According to r2SCAN+U+rVV10, Cs2AgMnCl6 [P4/mmm] has a volumetric mass density of 4.03 g/cm^3, a formation energy with respect to competing phases of 3 meV/atom and a Fermi-level density of states of 0.17 per eV per atom. At the DFT-r2SCAN level, HgIn [R-3m, No. 166] shows a volumetric mass density of 10.16 g/cm^3, a formation energy with respect to competing phases of -6 meV/atom, a cohesive energy (E_coh) of 1.45 eV atom⁻¹ and a Fermi-level density of states of 0.43 per eV per atom. At the DFT-r2SCAN level, IrP3Si3 [R3m, No. 160] shows a volumetric mass density of 5.18 g/cm^3, a formation energy with respect to competing phases of 109 meV/atom and a cohesive energy (E_coh) of 4.89 eV atom⁻¹. According to DFT-PBE, K3SbO4 [P2/c] has a volumetric mass density of 3.70 g/cm^3, a formation energy with respect to competing phases of 55 meV/atom and a cohesive energy (E_coh) of 3.73 eV atom⁻¹.